DFT results

| crystal | symmetry | case | method | remark | result |
|---|---|---|---|---|---|
| BiS2 | C2/m | (0 0 1) slab, S termination above S and Bi | r2SCAN+rVV10 | - | isotropic surface stress f (tensile positive) 0.1 N/m |
| CrSiTe3 | R-3 | (0001) surface, ending in 3 Te over Si, from the bulk band edges | r2SCAN+rVV10 | - | ionization potential (IP) 5.30 eV |
| Sr3Cu2Sc2O5S2 | I4/mmm | (0 0 1) slab, a half-occupied layer of Cu termination above S, from the bulk band edges | HSE | - | ionization potential (IP) 5.62 eV |
| MgB2C2 | Cmce | electron self-trapping | r²SCAN | no self-trapped carrier was found | self-trapping energy 0.00 eV |
| Mo9O26 | P2/c | (1 0 0) slab, MoO2 termination above O and MoO2 and, on the other side, O termination above MoO2 | r²SCAN | - | surface energy γ̄ (mean of top and bottom surfaces) 1.05 J/m^2; mean direction-averaged surface stress (tensile positive) 0.0 N/m |
| BaSrZn4 | Immm | neutral Zn monovacancy, in the zinc-rich limit | r²SCAN | - | E_f 0.69 eV |
| Y7Au2Te2 | Imm2 | (1 0 0) slab, Y7Au2Te2 termination above Y7Au2Te2 | r²SCAN | - | isotropic surface stress f (tensile positive) 1.0 N/m |
| orthorhombic MgGeN2 | - | Tb-on-Mg substitution | HSE | 4f levels left out | E(+/0) - E_VBM 4.09 eV; E_CBM - E(+/0) 0.05 eV |